First-principles data

PBEsol gives the (110) surface of Ta35WN18 (Cm) a surface energy γ of 3.10 J/m².